Calculated properties

When the first intermediate in the aqueous cleavage of the Si-C bond of SiF3-CH3 (a cluster model of a low-k organosilicate) by F⁻ (1 further explicit water, etchant at 1 mol/L, associative path; at this point: adduct) is calculated with B3LYP-D4/C-PCM, the Si–C distance to the leaving group is 1.862 angstrom. When one lithium atom on free-standing monolayer 1H-MoSe2 with oxygen in place of one selenium of the upper face (adsorbed from above) is calculated with r²SCAN+rVV10 (remark: the spin state depends on the k-mesh), the local magnetic moment on the Li atom from Hirshfeld partitioning is 0.00 μ_B and the total spin moment M_tot is 1 μ_B. When regular Ga–O bond near the interface between amorphous InGa3Zn2O8 and amorphous Al2O3 on top of it (0.9 Å into the amorphous InGa3Zn2O8 from interface 2, total charge 0, reaction: Ga-O + H2O → Ga-OH + H-O) is calculated with HISS (remark: one path at one site in one model; not checked against measurements), the reverse barrier is 0.89 eV. We ran PBEsol ΔSCF on r²SCAN+rVV10 geometries on a Cl atom (in Cl3Hf; bonded to Hf; one of 3 alike) of the adsorbed product of the step O-H* + HfCl4 → O-HfCl3* + HCl on surface of dried amorphous SiO2, with exposed Si atoms under strain and 1.4 free OH per square nanometre (at a coverage of 0.69/nm²) (remark: its lab check passed, but had no case like this; one small patch, and a learned potential made the glass; the surface is metastable, as it has a lower form; the product may have lower forms) and found that its binding energy Eb of the chlorine 2p3/2 level with respect to the vacuum level of the surface without adsorbates (calibrated to one measured line) is 205.34 eV. We ran HSE06 band edges on the r²SCAN+rVV10 line-up on a shorted capacitor of tetragonal (P4mm) PbTiO3 (001) between VN(001) electrodes (17 cation planes thick, ending in TiO2, rock-salt VN strained to fit the film, abrupt single-domain model) (remark: this method missed its lab check; the electrode is strained by up to 5.3%; sensitive to the k-mesh; carriers spilled into the film in r2SCAN+rVV10, so barriers and fields reflect a pinned band edge, not the interface) and found that its Φn (P pointing away from the interface) is 0.71 eV, its electron Schottky barrier height with polarization pointing toward the interface is 0.12 eV, its hole Schottky barrier height with polarization pointing away from the interface is 2.17 eV and its hole Schottky barrier height with polarization pointing toward the interface is 2.76 eV. We ran LAK on r²SCAN geometries on a Ga atom (bonded to 5 O; 2.65 Å from the defect) at interstitial H (charge -1; as a hydroxyl; nearest metals Ga at 2.5 Å, Ga at 2.6 Å, Ga at 2.6 Å, Ga at 2.7 Å and Ga at 2.8 Å) in amorphous Ga-Zn oxide (Ga:Zn = 5:1) (remark: such values missed their lab check; a learned potential made the glass; metals trap two of the electrons, and in HSE06 such forms are almost never as stable as charge +1) and found that its nuclear quadrupole coupling constant C_Q of ⁷¹Ga is 19.1 MHz. We ran PBEsol + non-self-consistent spin-orbit coupling on rescaled r²SCAN geometries on a freestanding 3.02 nm (0001) film of Os (P6_3/mmc) (14 monolayers, 300 K, transport along [11-20]) (remark: not checked against measurements) and found that its ballistic conductance per unit width for a Fermi level shift of -0.2 eV is 45.8 G₀/nm, its ballistic conductance per unit width for a Fermi level shift of -0.1 eV is 45.8 G₀/nm, its ballistic conductance per unit width for a Fermi level shift of +0.1 eV is 47.1 G₀/nm and its ballistic conductance per unit width for a Fermi level shift of +0.2 eV is 47.9 G₀/nm. We ran PBEsol ΔSCF on r²SCAN geometries on H in an interstitial position (H_i) in wurtzite ZnO (P6_3mc) (charge +1, atom: Zn with 4 O at 1.91 to 2.26 Å and 3 Zn at 2.74 Å, 2.1 Å from the defect) (remark: such values missed their lab check, which had only other elements) and found that its binding-energy shift of the Zn 2p photoemission peak from its position in the defect-free material is 1.05 eV. We ran r²SCAN+rVV10 on 6.25 cat.% Al + 3.12 cat.% Ge co-doped tetragonal ZrO2 (P42/nmc) with compensating O vacancies on 1.56% of O sites (cell and ions relaxed to zero stress, single Zr29Al2GeO63 SQS cell) (remark: the tetragonal cell is distorted, and is tetragonal only on average) and found that its mass density is 5.880 g/cm^3 and its effective polar phonon wavenumber is 250 cm-1. When a Si dangling bond back-bonded to three O atoms near the Si(001)/SiO2 interface, model 2 (2.6 Å into the amorphous SiO2 from interface 1, total charge 0, reaction: Si-H + H′2 → Si-H′ + HH′) is calculated with HSE06 hybrid DFT (remark: one path at one site in one model; this method missed its lab check), the Ea,fwd is 2.79 eV, the reverse barrier is 2.74 eV and the reaction energy is 0.06 eV. We ran RPBE on rescaled r²SCAN geometries on a freestanding 3.06 nm (111) film of Al1 Ni1 (Pm-3m) (37-layer slab, Al-terminated on both sides) (remark: not checked against measurements) and found that its energy per atom relative to the bulk crystal at 0 K (excess atoms referenced to Al metal) is 0.068 eV per atom and its 0 K surface excess energy per nominal area with a metallic Al reservoir for off-stoichiometric atoms is 1.37 J/m2. We ran detailed balance with unit sticking on rev-vdW-DF2 on SiH2I2* on NiSi(010) (Ni/Si termination, cell with b < a < c) (remark: this method missed its lab check on binding energies; some starts fell apart, so it may be short-lived) and found that its common logarithm of the desorption rate coefficient k_des in s⁻¹ at 200 °C is 3.7, its common logarithm of the desorption rate coefficient k_des in s⁻¹ at 300 °C is 6.0 and its common logarithm of the desorption rate coefficient k_des in s⁻¹ at 400 °C is 7.6. We ran DFT (PBEsol) on a 4-atom Sn cluster on bare θ-TaN(0001), ending in Ta (lowest flat-lying form) and found that its shortest intracluster Sn–Sn distance is 2.99 angstrom, its min. distance to a surface tantalum atom is 2.80 angstrom, its net atomic charge summed over the cluster, Bader method is -0.68 e, its Hirshfeld-partitioned net spin moment on the supported cluster is 0.0 μ_B and its E_adh (vs. isolated cluster at its as-adsorbed geometry, positive if bound) is 12.52 eV. When the ligand redistribution Ta(CH3)3Cl2(g) + AlH3(g) → TaH(CH3)3Cl(g) + AlH2Cl(g) is calculated with collision-limit rate theory on PW6B95-D3(BJ)//ωB97X-D3(BJ) (remark: not checked against measurements; no saddle was found, and the real rate may be far lower), the log10 k∞ at 100 °C (upper limit, k∞ in cm³ molecule⁻¹ s⁻¹) is -11.2, the log10 k∞ at 200 °C (upper limit, k∞ in cm³ molecule⁻¹ s⁻¹) is -10.5, the log10 k∞ at 300 °C (upper limit, k∞ in cm³ molecule⁻¹ s⁻¹) is -10.0 and the log10 k∞ at 400 °C (upper limit, k∞ in cm³ molecule⁻¹ s⁻¹) is -9.7. We ran HSE06-D3(BJ)//r²SCAN+rVV10 on the etch step *Ga + *NH2 + HF(g) → *Ga-F + NH3(g) (HF turning NH2 into NH3) on (NH2 + H)/GaN(10-10) (1 NH2 per top Ga site, 1 H per top N site) (lateral cell size: 0.99 nm²) (remark: not checked against measurements; a barrierless path may exist; a higher saddle may lie on the way; the saddle covers only a later part of the step) and found that its activation energy relative to the start of the reaction path is 0.60 eV and its TS energy relative to isolated reactants is -0.50 eV. When a Zn atom (bonded to 5 O; 3.90 Å from the defect) at interstitial H (charge -1; as H on metal; nearest metals Zn at 1.6 Å, Zn at 1.7 Å, In at 2.9 Å, In at 3.1 Å and Zn at 3.3 Å) in amorphous In-Ga-Zn oxide (In:Ga:Zn = 2:1:3) is calculated with HSE06 on r²SCAN geometries (remark: such values missed their lab check; a learned potential made the glass; usually not the lowest form at this charge), the QCC C_Q for Zn-67 is 19.8 MHz.